Calculated properties

Compound & Space group & Case & Functional & Remark & Result \\
\hline
Ti3Ir & Pm-3n & on the lattice of Ti3Hg & PBE & - & N(E) within ~0.2 eV of EF 1.576 states/eV per atom \\
NbO6Sr2Ti & No. 123 & +0.8% uniaxial strain along [110] & LDA+U & - & N(E) within ~0.2 eV of EF 0.196 states/eV per atom \\
Al3Ni & No. 166 & - & PBEsol & doubtful & N(E) within ~0.2 eV of EF 0.290 states/eV per atom \\
AsBNSb & No. 160 & - & PBE+D3(BJ) & doubtful & N(E) within ~0.2 eV of EF 0.229 states/eV per atom; Fermi-surface average of vF 10.85 10⁵ m/s \\
La2MnCoSi2 & P-4m2 & +1% biaxial strain in the (001) plane & PW91 & - & N(E) within ~0.2 eV of EF 0.899 states/eV per atom; spin polarisation of the electronic states near the Fermi level -33.09 %; largest single-site spin moment (m_max) 1.035 μ_B \\
Ga2LiRu & No. 225 & - & PBEsol & - & N(E) within ~0.2 eV of EF 0.405 states/eV per atom; Fermi-surface average of vF 7.192 10⁵ m/s; Hill shear modulus 47.75 GPa; polycrystalline Young's modulus (Hill) 127.8 GPa; stiffness matrix element C11 152.9 GPa; stiffness matrix element C12 121.0 GPa \\
Y2AlSi2 & Immm & +1.5% biaxial strain in the (001) plane & PBEsol & - & N(E) within ~0.2 eV of EF 0.486 states/eV per atom; ΔE vs. the undeformed cell 4.874 meV atom⁻¹; average in-plane stress (tensile positive) 2.610 GPa \\
CGe2Si & No. 115 & - & revPBE+D3(BJ) & - & N(E) within ~0.2 eV of EF 0.044 states/eV per atom \\
TaS2 & - & sheet, +2% biaxial strain in its plane & PBE & - & N(E) within ~0.2 eV of EF 0.801 states/eV per atom; ΔE vs. the undeformed cell 12.21 meV atom⁻¹; mean in-plane stress (σxx + σyy)/2 (negative in compression) 2.903 N/m \\
HfN5Nb3Zr & No. 44 & - & rSCAN & - & N(E) within ~0.2 eV of EF 0.384 states/eV per atom \\
Ag2AlLi & No. 123 & +1.5% biaxial strain in the (001) plane, other dimensions held & PBE+SOC & - & N(E) within ~0.2 eV of EF 0.261 states/eV per atom; Fermi-surface average of vF 11.86 10⁵ m/s \\
antiperovskite AlCTi3 & - & at 2 GPa & PBEsol & - & N(E) within ~0.2 eV of EF 0.572 states/eV per atom; polarization-averaged intraband plasma energy 3.147 eV; orientationally averaged ρλ figure of merit 15.79 10⁻¹⁶ Ω m² \\
AgAu4GaLa2 & No. 166 & - & PW91 & - & N(E) within ~0.2 eV of EF 0.525 states/eV per atom \\
NbNiSi & No. 216 & at 1.5 GPa & WC & - & N(E) within ~0.2 eV of EF 0.883 states/eV per atom; Fermi-surface average of vF 3.277 10⁵ m/s \\
Co2FeNi2 & No. 139 & - & PBE & - & N(E) within ~0.2 eV of EF 1.137 states/eV per atom; spin polarisation of the electronic states near the Fermi level -70.64 %; largest single-site spin moment (m_max) 2.577 μ_B \\
NbO5W & No. 107 & on the lattice of TiWO5 & PBEsol & - & N(E) within ~0.2 eV of EF 0.252 states/eV per atom \\
NiAs-type NiTe & No. 194 & -0.5% biaxial strain in the (0001) plane & PW91 & - & N(E) within ~0.2 eV of EF 0.627 states/eV per atom; ΔE vs. the undeformed cell 0.549 meV atom⁻¹; average in-plane stress (tensile positive) -0.895 GPa \\
InSn3 & No. 225 & +1.6% uniaxial strain along [111], other dimensions held & LDA & - & N(E) within ~0.2 eV of EF 0.566 states/eV per atom \\
CrMo2N3 & No. 164 & at 1.5 GPa & rSCAN & - & N(E) within ~0.2 eV of EF 0.480 states/eV per atom; spin polarisation of the electronic states near the Fermi level 19.62 %; largest single-site spin moment (m_max) 2.729 μ_B \\
B2CoFe2Ni & No. 42 & +2.25% biaxial strain in the (001) plane & revPBE & - & N(E) within ~0.2 eV of EF 0.934 states/eV per atom; spin polarisation of the electronic states near the Fermi level -41.63 %; largest single-site spin moment (m_max) 1.878 μ_B \\
Al3As2P2Sb & No. 42 & - & PBE & - & N(E) within ~0.2 eV of EF 0.191 states/eV per atom \\
BaMg2Pb2 & No. 129 & - & PBEsol & doubtful & N(E) within ~0.2 eV of EF 0.235 states/eV per atom \\
B2LuOs3 & No. 191 & -1.6% biaxial strain in the (10-10) plane & PBE & - & N(E) within ~0.2 eV of EF 0.516 states/eV per atom; ΔE vs. the undeformed cell 8.851 meV atom⁻¹; average in-plane stress (tensile positive) -7.304 GPa \\
TiSnS4 & Cmmm & on the lattice of HfSnS4 & PBE & doubtful & N(E) within ~0.2 eV of EF 0.203 states/eV per atom \\
ReSe4Sn & No. 187 & on the lattice of SnReS4 & r2SCAN+rVV10 & - & N(E) within ~0.2 eV of EF 0.633 states/eV per atom \\
AgCoCuSn & No. 216 & - & LDA & - & N(E) within ~0.2 eV of EF 0.711 states/eV per atom; Fermi-surface average of vF 4.652 10⁵ m/s; largest single-site spin moment (m_max) 0.000 μ_B \\
C3GeSn4 & No. 160 & +2.4% biaxial strain in the (0001) plane & LDA & - & N(E) within ~0.2 eV of EF 0.152 states/eV per atom; average in-plane stress (tensile positive) 4.714 GPa \\
Mg2PdZn & No. 123 & -3% uniaxial strain along [110] & LDA & - & N(E) within ~0.2 eV of EF 0.322 states/eV per atom; tension-positive uniaxial stress -2.056 GPa \\
CoMnNiPt & No. 25 & +0.5% biaxial strain in the (100) plane & PBEsol & - & N(E) within ~0.2 eV of EF 1.097 states/eV per atom; Fermi-surface average of vF 2.355 10⁵ m/s; spin polarisation of the electronic states near the Fermi level -16.62 %; largest single-site spin moment (m_max) 3.223 μ_B; ΔE vs. the undeformed cell 0.576 meV atom⁻¹; average in-plane stress (tensile positive) 2.058 GPa \\
Mo2NiPd2Si4 & No. 156 & - & PBE & - & N(E) within ~0.2 eV of EF 0.491 states/eV per atom \\
NbW2Al6 & C222 & - & r²SCAN & - & N(E) within ~0.2 eV of EF 0.715 states/eV per atom \\
Nb2AsP & Imm2 & +1.8% shear strain between [100] and [010] & optB88-vdW & doubtful & N(E) within ~0.2 eV of EF 0.199 states/eV per atom \\